Formula	Symmetry	Method	Result
CsIn₃Al₂Te₈	C2/m, monoclinic	r2SCAN+rVV10	K0 22 GPa; shear modulus of elasticity 13 GPa; Young's modulus E 32 GPa
ZnThN₂	R3̄m, rhombohedral	DFT-r2SCAN	mass density 7.41 g cm⁻³; decomposition energy ΔEd (compound minus competing phases) -38 meV/atom; atomization energy per atom 5.37 eV/atom
Sr₂AgAuGe₂	P6̄m2, hexagonal	DFT-PBE	largest atom-resolved magnetic moment 0.07 Bohr magnetons; saturation magnetic polarisation Js 0.04 T; absolute value of the spin polarization at EF 40 %; energy gain of the FM state over the most stable alternative spin configuration 14 meV per magnetic atom
NiCr₂Se₄	C2/m, monoclinic	r2SCAN, averaged at 300 K	direction-averaged hole mass 0.82 m_0